First-principles data

Task: estimate the SevenNet-0 (machine-learned potential) result for YScSn$_2$ [Amm2].
Answer: volume 26.1 Å³ per atom

Task: estimate the DFT (LDA) result for ZnSiS$_3$ [R$\bar{3}$] (remark: doubtful: it relaxed to a cell whose proportions differ from the given one's by over 8%).
Answer: frequency of the lowest Γ-point optical mode (negative values denote imaginary frequencies) 50.04 cm^-1

Q: What does BLYP give for SrO3 [Aea2]?
A: The average electron effective mass is 1.30 mₑ.

Q: What does r²SCAN-L give for titanium mononitride [R3m]?
A: The density of states within about 0.2 eV of the Fermi energy is 0.204 states/eV per atom and the average electron speed at the Fermi level is 2.516 10⁵ m/s.

Q: What does PET-OMAD-S (machine-learned potential) give for Ba$_2$In$_3$Sn [Cm] (remark: doubtful: it relaxed to a cell whose proportions differ from the given one's by over 8%)?
A: The B$_0$ is 34 GPa.

Task: estimate the DFT (r2SCAN) result for MgCd$_4$S$_2$Te$_3$ [R3m].
Answer: frequency of the lowest Γ-point optical mode (negative values denote imaginary frequencies) 22.32 cm^-1

Q: What does DFT-PBEsol give for In3BP2Sb2 [Pmm2]?
A: The frequency of the lowest Γ-point optical mode (negative values denote imaginary frequencies) is -52.36 cm^-1.

Q: What does hybrid DFT (HSE06) give for Sr$_2$Pd [I4/mmm]?
A: The calculated energy band gap is 0.00 eV.